First-principles data

am-Ga2O3, Ga atom (bonded to 4 O; 3.20 Å from the defect) at interstitial H (charge -1; as a hydroxyl; nearest metals Ga at 2.5 Å, Ga at 2.5 Å, Ga at 2.7 Å, Ga at 3.2 Å and Ga at 3.2 Å)
functional: r2SCAN
remark: such values missed their lab check; a learned potential made the glass; metals trap two of the electrons
nuclear quadrupole coupling constant C_Q of ⁷¹Ga: -16.3 MHz
EFG asymmetry parameter η: 0.18

amorphous Ga-Zn oxide (Ga:Zn = 2:1), Ga atom (bonded to 4 O; 3.66 Å from the defect) at an O vacancy (charge 0; the missing O was bonded to 2 Ga and 2 Zn; nearest metals Zn at 2.1 Å, Ga at 2.2 Å, Ga at 2.2 Å, Zn at 2.3 Å and Ga at 3.5 Å)
functional: HSE06 on r2SCAN geometries
remark: such values missed their lab check; a learned potential made the glass
nuclear quadrupole coupling constant C_Q of ⁷¹Ga: -15.3 MHz

amorphous indium-gallium oxide (1:1 In:Ga), Ga atom (with a share of the trapped electrons; neighbours O at 1.90, 1.92 and 1.94 Å; nearest metal In at 2.65 Å; 1.74 Å from the defect) at an O vacancy with one H 3.2 Å away (charge -1; as H on metal; the missing O was bonded to 1 In and 2 Ga; the metals nearest to the vacant site are In at 1.7 Å, Ga at 1.7 Å, Ga at 2.2 Å, Ga at 2.6 Å and Ga at 3.5 Å)
functional: HSE06 on r2SCAN geometries
remark: such values missed their lab check; a learned potential made the glass; metals trap two of the electrons, and in HSE06 such forms are almost never as stable as charge +1; includes a lasting rearrangement of the glass
nuclear quadrupole coupling constant C_Q of ⁷¹Ga: -25.5 MHz
EFG asymmetry parameter η: 0.54

amorphous indium-gallium oxide (1:5 In:Ga), Ga atom (neighbours O at 1.82, 1.86, 1.88 and 1.97 Å; nearest metal Ga at 2.75 Å; 2.55 Å from the defect) at an O vacancy (charge +2; the missing O was bonded to 1 In and 2 Ga; nearest metals Ga at 2.4 Å, Ga at 2.6 Å, In at 2.6 Å, In at 3.0 Å and Ga at 3.1 Å)
functional: LAK on r2SCAN geometries
remark: such values missed their lab check; a learned potential made the glass; includes a lasting rearrangement of the glass; the sign means little, as η is near 1
nuclear quadrupole coupling constant C_Q of ⁷¹Ga: 26.4 MHz
EFG asymmetry parameter η: 0.93

amorphous Ga-Zn oxide (Ga:Zn = 5:1), Ga atom (bonded to 5 O at 1.88 to 2.07 Å), defect-free, quenched sample 7
functional: r2SCAN with semicore states
remark: such values missed their lab check; a learned potential made the glass; the sign means little, as η is near 1
nuclear quadrupole coupling constant C_Q of ⁷¹Ga: -24.7 MHz

amorphous indium-gallium oxide (1:2 In:Ga), Ga atom (bonded to 4 O; 3.51 Å from the defect) at an O vacancy with one H 2.3 Å away (charge -1; as H on metal; the missing O was bonded to 1 In and 3 Ga; the metals nearest to the vacant site are Ga at 1.6 Å, Ga at 1.7 Å, Ga at 2.3 Å, In at 2.7 Å and Ga at 3.3 Å)
functional: HSE06 on r2SCAN geometries
remark: such values missed their lab check; a learned potential made the glass; metals trap two of the electrons, and in HSE06 such forms are almost never as stable as charge +1
nuclear quadrupole coupling constant C_Q of ⁷¹Ga: 27.0 MHz